First-principles data

silicon-I, nearest-neighbor Au_Si–Si_i pair, total spin moment of 1 μB in the 0 charge state and 0 μB in the -1 charge state, with a metastable structure in the -1 charge state | HSE (remark: it has rearranged away from the named sites; one charge is never the lowest (negative U)) | (-/0) charge transition level above the VBM: 1.14 eV | (-/0) charge transition level below the CBM: 0.00 eV
4H-silicon carbide, nearest-neighbor C_Si–Cl_C pair, at the hexagonal C site and the quasi-cubic Si site, total magnetic moment 0 μB (charge +3) and 1 μB (charge +2), metastable state of charge +2 | DD-r2SCAN | (2+/3+) charge transition level above the VBM: 1.00 eV | (2+/3+) charge transition level below the CBM: 2.50 eV
Ti on Mo's site in free-standing monolayer MoS2 (2H) under 4% biaxial tension | HSE (remark: such values missed their lab check) | (-/0) charge transition level above the VBM: 0.65 eV | (-/0) charge transition level below the CBM: 0.64 eV | (0/-1) charge transition level relative to the vacuum level: -5.51 eV | (2-/-) charge transition level above the VBM: 1.58 eV | (2-/-) charge transition level below the CBM: -0.30 eV | (-1/-2) charge transition level relative to the vacuum level: -4.57 eV
added Y atom in a-AlN, energetically preferred site of each cell, arithmetic mean over cells | PBEsol on r2SCAN geometries (remark: not checked against measurements; a learned potential made the glass; a charge between them is left out, as it didn't stay on the guest) | (+/3+) charge transition level above the VBM: 0.79 eV
anatase TiO2 in I41/amd, N on O's site, net spin 0 μB at charge +5 and 1 μB at charge +4 | DD-r2SCAN (remark: it has rearranged away from the named sites; one charge is never the lowest (negative U)) | (4+/5+) charge transition level above the VBM: 2.25 eV | (4+/5+) charge transition level below the CBM: 1.72 eV
cubic yttrium oxide, nearest-neighbor N_O–Si_Y pair, lowest-energy configuration for each charge state | HSE (remark: not checked against measurements) | (0/+) charge transition level above the VBM: 2.33 eV | pressure coefficient of the (+1/0) charge transition level with respect to the valence band edge: -12 meV/GPa | d(E_C − E_T)/dp, +1/0 level: 41 meV/GPa
α-Al2O3 in R-3c, interstitial Al, net spin 0 μB at charge +1 and 1 μB at charge 0, in a metastable form at charge +1 | r²SCAN (remark: this method missed its lab check) | (0/+) charge transition level above the VBM: 6.21 eV | (0/+) charge transition level below the CBM: 0.94 eV
w-aluminum nitride, Re_Al defect, net spin moment: 1 μB for charge +3, 2 μB for charge +2 | HISS (remark: this method missed its lab check) | (2+/3+) charge transition level above the VBM: 0.82 eV | (2+/3+) charge transition level below the CBM: 5.80 eV
Mn_Mo–H_ad complex in free-standing monolayer 2H-MoTe2 | r2SCAN+rVV10 (remark: the same atoms are lower as another defect; such values missed their lab check) | (2-/-) charge transition level above the VBM: 1.72 eV | (2-/-) charge transition level below the CBM: -0.55 eV | (-1/-2) charge transition level relative to the vacuum level: -3.36 eV
ZrSiO4 (zirconium silicate) in No. 141, nearest-neighbor N_O–P_Si pair, lowest-energy configuration for each charge state | HSE (remark: not checked against measurements) | (0/+) charge transition level above the VBM: 1.69 eV | pressure coefficient of the (+1/0) charge transition level with respect to the valence band edge: -6 meV/GPa | d(E_C − E_T)/dp, +1/0 level: 33 meV/GPa
fluorite calcium fluoride, Rh_Ca defect | r2SCAN with HSE06 band edges (remark: less sure for a partly filled d or f shell; an unsure finite-size correction; a charge may not be stable; the host's gap may be too narrow) | (3-/2-) charge transition level above the VBM: 8.35 eV | (3-/2-) charge transition level below the CBM: 1.10 eV
diamond-cubic germanium, nearest-neighbor Al_Ge–S_Ge pair, net spin moment: 0 μB for charge +1, 1 μB for charge 0 | DD-r2SCAN (remark: depends on the cell's size) | (0/+) charge transition level above the VBM: 0.44 eV | (0/+) charge transition level below the CBM: 0.26 eV